- amorphous InGaZnO4 of low density (5.24 g/cm³), O atom (bonded to 2 In, 1 Ga and 1 Zn; to 1 In, 1 Ga and 1 Zn without the defect; 3.41 Å from the defect) at an O vacancy (charge 0; the missing O was bonded to 2 Ga and 1 Zn; nearest metals Zn at 1.4 Å, Ga at 1.7 Å, Ga at 2.8 Å, Ga at 3.6 Å and In at 3.7 Å): LAK on r²SCAN geometries (remark: such values missed their lab check; a learned potential made the glass) nuclear quadrupole coupling constant C_Q of ¹⁷O 1.71 MHz